rocksalt potassium bromide / r2SCAN+rVV10 / bulk modulus 18 GPa; vs observed: bulk modulus = 14.8 GPa
monoclinic Tl2InPaS4 [#10] / HSE / calculated band gap 0.53 eV